crystal, space group, method, result
ordered TiSi0.5Ge0.5, C2/m, PET-MAD-S 1.6 (machine-learned potential), modulus of rigidity (Hill average) 40.05 GPa; E_Hill 108.5 GPa
In2PSb, P-4m2, PET-MAD-S 1.6 (machine-learned potential), modulus of rigidity (Hill average) 24.36 GPa; E_Hill 63.27 GPa; c11 90.11 GPa; c12 24.96 GPa; c13 41.60 GPa; c33 74.61 GPa
AlAs2GaInP, Pm, PET-MAD-S 1.6 (machine-learned potential), "modulus of rigidity (Hill average) 36.55 GPa; E_Hill 92.50 GPa; highest Γ-point phonon frequency of the simulation cell 405.8 cm-1; energy of mixing ΔE_mix (reference states: Ga2AlPAs2 and In2AlPAs2, both in space group Pm) 4.132 meV/atom"
HfMoN3Ti, Pm, MACE-MPA-0 (machine-learned potential), modulus of rigidity (Hill average) 101.2 GPa; E_Hill 266.4 GPa; highest Γ-point phonon frequency of the simulation cell 555.2 cm-1; Poisson's ratio (Hill) 0.317; longitudinal wave speed cL in a polycrystal 6.313 km/s; aggregate shear-wave velocity VS 3.270 km/s
ClINi, R3m, PET-OMat-S+D3(BJ) (machine-learned potential), modulus of rigidity (Hill average) 22.94 GPa; E_Hill 59.00 GPa; c11 101.7 GPa; c12 34.32 GPa; c13 15.98 GPa; c33 83.47 GPa
ordered InTe0.5Se0.5, Pmn2_1, MACE-MPA-0+D3(BJ) (machine-learned potential), modulus of rigidity (Hill average) 12.46 GPa; E_Hill 31.86 GPa; Poisson's ratio (Hill) 0.278
LaNb2O8Sc, C2, MACE-MPA-0 (machine-learned potential), modulus of rigidity (Hill average) 40.44 GPa; E_Hill 109.6 GPa; Poisson's ratio (Hill) 0.355; longitudinal wave speed cL in a polycrystal 5.793 km/s; aggregate shear-wave velocity VS 2.747 km/s; Debye temperature from elastic constants 392.8 K
PtIr3Ge2Si2, Pm, MACE-MPA-0 (machine-learned potential), modulus of rigidity (Hill average) 80.46 GPa; E_Hill 212.3 GPa; highest Γ-point phonon frequency of the simulation cell 376.2 cm-1; Poisson's ratio (Hill) 0.319; longitudinal wave speed cL in a polycrystal 4.801 km/s; aggregate shear-wave velocity VS 2.474 km/s